ordered GaP0.5Sb0.5 (P3m1, trigonal); DFT-PBEsol; D_calc 5.018 g cm⁻³; average nearest-neighbor distance ⟨d_NN⟩ 2.435 Å; unit-cell parameter a 4.069 Å; lattice parameter c 6.742 Å; average of the 4 shortest interatomic distances from the Sb site 2.587 Å